[DFT-PBEsol] C54 titanium disilicide, vacancy-mediated Ge diffusion on the Si sublattice, path: the lowest for long-range travel along one line (remark: a rival form or path lies close; not checked against measurements): migration volume (positive if pressure raises the barrier) = 1.3 Å³, slope of the migration barrier with tensile biaxial strain in the (001) plane = -8 meV/%, slope of the migration barrier with tensile strain under uniaxial stress along [100] = -27 meV/%